First-principles data

- PtS2 (P-3m1), sheet, 2 layers: optB88-vdW electron band mass 0.37 m₀
- (110)-oriented inverse Heusler Mn<sub>2</sub>RuSi surface, 4.0 Å film: PBEsol average DOS within approximately ±0.2 eV of the Fermi level 1.187 states/eV per atom, DOS spin polarization near E<sub>F</sub> -7.99 %, highest spin magnetic moment among all atomic sites 3.213 μB
- (111)-oriented Sc<sub>3</sub>In surface (Pm-3m, cubic), 5.2 Å film: LDA (remark: doubtful: it includes the strain energy of another functional's geometry) surface energy γ 1.4 J/m^2
- Cu2GaAlO4 (C2/m), neutral Cu vacancy, under +2.4% of biaxial strain in the (10-10) plane, 32-atom cell: PBEsol average outward displacement of the defect's nearest neighbors 0.104 Å, max. displacement of host atoms 0.108 Å
- (11-20)-oriented RuIr surface (P-6m2, hexagonal), 9.5 Å film: PBE E<sub>vac</sub> − E<sub>F</sub> 4.8 eV
- Pb3Sn2S2Se3 (R-3m): SevenNet-0 (machine-learned potential) mean atomic volume 28 A^3/atom
- La<sub>2</sub>FeAlO<sub>6</sub> (R-3, rhombohedral): PBE (remark: not the ground state; doubtful) electron band mass 2.46 m₀
- In<sub>3</sub>AlGa<sub>2</sub>P<sub>3</sub>As<sub>3</sub> (P31m, trigonal): r²SCAN mean atomic volume 24 A^3/atom
- (010)-oriented Ga<sub>3</sub>PAs<sub>2</sub> surface (Imm2, orthorhombic), 17.8 Å film: r²SCAN conduction band minimum below the vacuum level 4.0 eV
- (11-20)-oriented Mg<sub>3</sub>ZnO<sub>4</sub> surface (P3m1, trigonal), 8.0 Å film: LDA conduction band minimum below the vacuum level 3.3 eV
- (001)-oriented rock-salt SnTe surface (Fm-3m, cubic), 9.6 Å film: SCAN conduction band minimum below the vacuum level 3.9 eV; vs measured: SnTe (cubic, Fm-3m): electron affinity 4.5 eV (298 K)
- EuF<sub>2</sub> (Fm-3m, cubic): LDA average DOS within approximately ±0.4 eV of the Fermi level 0.277 states/eV per atom, DOS spin polarization near E<sub>F</sub> 88.50 %, highest spin magnetic moment among all atomic sites 6.810 μB